The (110) face of cesium potassium antimonide (CsK2Sb) (Fm-3m, cubic) (12.1 Å film) was studied in DFT (PBEsol), where its theoretical band gap equals 0.50 eV. In the lab, CsK2Sb (cubic, Fm-3m) shows a band gap of 1.0 eV (p-type photocathode).
Ca2Ni (Cmcm, orthorhombic) was studied in SevenNet-l3i5 (machine-learned potential), where its volume equals 28.1 Å³/atom.
the HgZn2SSe2(010) surface (Imm2, orthorhombic) (8.1 Å film) was studied in MS1, where its electron affinity equals 4.14 eV.
CaInO2Cl (C2/m) was studied in DFT (r2SCAN), where its theoretical band gap equals 3.44 eV.
Mn2Fe2PdNi5 (Pmmm, orthorhombic) was studied in SevenNet-l3i5 (machine-learned potential), where its energy of formation equals -0.06 eV/atom.
Within rMS-RPBEl, the Hg2ZnS3(100) surface (Cmc21, orthorhombic) (18.1 Å film) is found to have an ionization energy of 5.59 eV.
the SrYAgSe3(001) surface (P21/m, monoclinic) (8.9 Å film) was studied in TASK, where its theoretical band gap equals 2.55 eV.
the CoAl3(0001) surface (P63/mmc, hexagonal) (11.2 Å film) was studied in DFT (r2SCAN), where its work function equals 3.67 eV.
Within hybrid DFT (HSE06), Zn4S3Te (Cm, monoclinic) is found to have a median energy of the optical transitions of 6.590 eV.
Within HSE12s, the NbAuAl(11-20) surface (P-6m2, hexagonal) (13.1 Å film) is found to have a theoretical band gap of 0.00 eV.
MgRuNiGa (Pmmm) was studied in r2SCAN+rVV10, where its density of states within about 0.4 eV of the Fermi level equals 0.529 states/eV per atom.
Within DFT (r2SCAN), Al24GeP15As4Sb4 (Cm, monoclinic) is found to have a lattice constant a of 13.87 Å, a lattice constant b of 15.80 Å and a lattice constant c of 11.95 Å.
Within PET-OMat-S+D3(BJ) (machine-learned potential), CdHg6SeTeS5 (Cm) is found to have a volume of 27.5 Å³/atom.
Within DFT (PBEsol), neutral V_Nb (site 1 of 2) in Ta5Nb3C8 (P4/mmm, tetragonal) (32-atom cell, from the pure elements) (remark: doubtful) is found to have a defect formation energy of 4.53 eV.
Within DFT-LDA, Ti6CoCu5 (Cmm2, orthorhombic) (remark: doubtful: it includes the strain energy of another functional's geometry) is found to have an energy of formation of -0.15 eV/atom.
The (10-10) surface of CoAg (P-3m1) (4.7 Å film) was studied in hybrid DFT (HSE06), where its density of states within about 0.2 eV of the Fermi level equals 0.266 states/eV per atom, its spin polarisation near the Fermi level equals -8.86 % and its largest spin moment on one atom equals 2.205 μB.